Calculated properties

We ran WC on the (110) tetragonal Nb3Au surface (P4/mmm, tetragonal) (11.9 Å thin film) and found that its density of electronic states g(E) within roughly 0.2 eV on either side of the Fermi level is 0.952 states/eV per atom.
When a (100) slab of SrAg2GaS4 (around 10 Å in thickness, indices relative to the ordered structure's axes, outermost S exchanged for Te) is calculated with DFT-r2SCAN, the density of electronic states g(E) within roughly 0.2 eV on either side of the Fermi level is 0.548 states/eV per atom.
When the (100) tetragonal LaRu2GeP surface (I4mm, tetragonal) (4.1 Å thin film) is calculated with SG4 (remark: doubtful), the density of electronic states g(E) within roughly 0.2 eV on either side of the Fermi level is 0.879 states/eV per atom.
We ran mBEEF on the (101) tetragonal Zr4PdAg surface (P4/mmm, tetragonal) (12.6 Å thin film) and found that its density of electronic states g(E) within roughly 0.2 eV on either side of the Fermi level is 0.810 states/eV per atom.
When a (100) slab of CaScTaIr2 (~9 Å thick, outermost Ir replaced by Ru) is calculated with DFT-PBEsol, the density of electronic states g(E) within roughly 0.2 eV on either side of the Fermi level is 0.816 states/eV per atom.
When tetragonal PtAg3Zn4 (P4/mmm, tetragonal) is calculated with optPBE-vdW, the density of electronic states g(E) within roughly 0.2 eV on either side of the Fermi level is 0.288 states/eV per atom.
We ran vdW-DF3-opt1 on the (100) tetragonal YOs2Si2 surface (I4/mmm, tetragonal) (6.2 Å thin film) and found that its density of electronic states g(E) within roughly 0.2 eV on either side of the Fermi level is 0.774 states/eV per atom.
We ran TASK on the (100) monoclinic MgGa5 surface (C2/m, monoclinic) (9.1 Å thin film) (remark: doubtful) and found that its density of electronic states g(E) within roughly 0.2 eV on either side of the Fermi level is 0.255 states/eV per atom.
When the (110) tetragonal MgZrPd2 surface (P4/mmm, tetragonal) (9.1 Å thin film) is calculated with DFT-PBEsol, the density of electronic states g(E) within roughly 0.2 eV on either side of the Fermi level is 0.631 states/eV per atom.
We ran HSEsol on the (110) surface of Co2ZnAl3 (P4/mmm) (8.1 Å film) and found that its density of electronic states g(E) within roughly 0.2 eV on either side of the Fermi level is 0.206 states/eV per atom, its spin polarization P close to the Fermi level is -23.77 % and its largest single-site spin moment (m_max) is 1.623 Bohr magnetons.
We ran DFT-PBEsol on the (001) cubic SrPdSi surface (P213, cubic) (13.0 Å thin film) and found that its density of electronic states g(E) within roughly 0.2 eV on either side of the Fermi level is 0.503 states/eV per atom.
When tetragonal BaLaBi (I4/mmm, tetragonal) is calculated with r²SCAN+D4+SOC, the density of electronic states g(E) within roughly 0.2 eV on either side of the Fermi level is 1.091 states/eV per atom.
When a (100) slab of Mg4CuZn (~13 Å thick, outermost Mg replaced by In) is calculated with optPBE-vdW, the density of electronic states g(E) within roughly 0.2 eV on either side of the Fermi level is 0.396 states/eV per atom.
We ran r²SCAN+SOC on the (101) MoSi2-type Ti2Pd surface (I4/mmm, tetragonal) (8.8 Å thin film) and found that its density of electronic states g(E) within roughly 0.2 eV on either side of the Fermi level is 1.006 states/eV per atom.
When orthorhombic ordered ScSe0.8S0.2 (Immm, orthorhombic) is calculated with DFT-PBEsol, the density of electronic states g(E) within roughly 0.2 eV on either side of the Fermi level is 0.584 states/eV per atom, the polycrystalline shear modulus in the Voigt-Reuss-Hill approximation is 45.83 GPa, the E_VRH is 118.2 GPa, the Hill-averaged Poisson ratio is 0.290, the longitudinal sound velocity vl (polycrystalline) is 5.581 km/s and the vt (polycrystal) is 3.035 km/s.
We ran DFT-HSE06 on the (110) tetragonal TiPtAu surface (I4mm, tetragonal) (7.1 Å thin film) and found that its density of electronic states g(E) within roughly 0.2 eV on either side of the Fermi level is 0.493 states/eV per atom.
We ran optB88-vdW on tetragonal SrMg2Zn2 (I4/mmm, tetragonal) and found that its density of electronic states g(E) within roughly 0.2 eV on either side of the Fermi level is 0.606 states/eV per atom.
We ran DFT-PBEsol on the (0001) trigonal Au2ZnGa2 surface (P-3m1, trigonal) (10.5 Å thin film) and found that its density of electronic states g(E) within roughly 0.2 eV on either side of the Fermi level is 0.304 states/eV per atom.
We ran DFT-PBEsol on the (11-20) hexagonal SrMgGa4 surface (P-6m2, hexagonal) (6.6 Å thin film) and found that its density of electronic states g(E) within roughly 0.2 eV on either side of the Fermi level is 0.406 states/eV per atom.
When tetragonal ZrVSb (I4/mmm, tetragonal) is calculated with DFT-r2SCAN, the density of electronic states g(E) within roughly 0.2 eV on either side of the Fermi level is 0.561 states/eV per atom.
We ran DFT-HSE06 on the (10-10) surface of Ti2AlN (P63/mmc) (7.7 Å film) and found that its density of electronic states g(E) within roughly 0.2 eV on either side of the Fermi level is 0.603 states/eV per atom.
We ran DFT-r2SCAN on tetragonal AgCu (P4/nmm, tetragonal) and found that its density of electronic states g(E) within roughly 0.2 eV on either side of the Fermi level is 0.283 states/eV per atom.
When Sc4Pt2Ag (R-3m) is calculated with DFT (LDA), the density of electronic states g(E) within roughly 0.2 eV on either side of the Fermi level is 0.852 states/eV per atom.
When the (100) orthorhombic YB surface (Cmcm, orthorhombic) (8.8 Å thin film) is calculated with r²SCAN+D3(BJ), the density of electronic states g(E) within roughly 0.2 eV on either side of the Fermi level is 0.624 states/eV per atom.
We ran DFT-PBEsol on the (0001) surface of NbCo2Ni (R-3m) (6.2 Å film) and found that its density of electronic states g(E) within roughly 0.2 eV on either side of the Fermi level is 1.114 states/eV per atom, its spin polarization P close to the Fermi level is -61.08 % and its largest single-site spin moment (m_max) is 0.832 Bohr magnetons.
When the (11-20) surface of NbCu2 (P6/mmm) (8.5 Å film) is calculated with HSE12s+SOC, the density of electronic states g(E) within roughly 0.2 eV on either side of the Fermi level is 0.660 states/eV per atom.
We ran DFT-r2SCAN on the (010) surface of ZrCuGa (Pnma) (8.3 Å film) and found that its density of electronic states g(E) within roughly 0.2 eV on either side of the Fermi level is 0.815 states/eV per atom.
When a (110) film of YScIrZn (about 10 Å thick, with Lu for the outermost Sc) is calculated with DFT-r2SCAN, the density of electronic states g(E) within roughly 0.2 eV on either side of the Fermi level is 0.757 states/eV per atom.
When the (110) surface of Ta3Pt4 (I4/mmm) (4.7 Å film) is calculated with optPBE-vdW (remark: doubtful), the density of electronic states g(E) within roughly 0.2 eV on either side of the Fermi level is 0.673 states/eV per atom.
When MnIr3 (Pm-3m) is calculated with BEEF-vdW, the density of electronic states g(E) within roughly 0.2 eV on either side of the Fermi level is 1.011 states/eV per atom, the Fermi velocity averaged over the Fermi surface is 3.926 10⁵ m/s, the spin polarization P close to the Fermi level is 55.89 % and the largest single-site spin moment (m_max) is 2.621 Bohr magnetons.
We ran DFT-PBEsol on hexagonal Hf6PdGa2 (P-62m, hexagonal) and found that its density of electronic states g(E) within roughly 0.2 eV on either side of the Fermi level is 0.914 states/eV per atom.
We ran DFT-PBEsol on the (11-20) hexagonal Sc4GaAlN2 surface (P-6m2, hexagonal) (6.4 Å thin film) (remark: doubtful) and found that its density of electronic states g(E) within roughly 0.2 eV on either side of the Fermi level is 0.830 states/eV per atom.